Simulation summary

| compound | symmetry | theory | wavenumber of the highest-lying longitudinal polar phonon [1/cm] |
|---|---|---|---|
| α-CdSO4 | Pmn21 | r2SCAN | 1230 |
| La5O2NS4 | C2/m | r2SCAN | 532 |